Simulation summary

DFT-PBE predicts that beta-SiC (remark: doubtful: it includes the strain energy of another functional's geometry) has a relative energy E_rel (reference: P63mc structure) of 0.52 meV per atom.